{"compound": "Al8Ir2Ge", "space_group": "No. 12", "method": "r²SCAN", "states at Fermi level with spin-orbit coupling [per eV per atom]": 0.24}
{"compound": "Ga2Ir2MgSr", "space_group": "No. 164", "method": "r²SCAN", "states at Fermi level with spin-orbit coupling [per eV per atom]": 0.33}